First-principles data

HfN$_{6}$O$_{3}$Zr$_{5}$ in Cm; MACE-MPA-0+D3(BJ) (machine-learned potential); aggregate shear-wave velocity V$_{S}$: 3.271 km s⁻¹; Debye characteristic temperature from elastic data: 475.4 K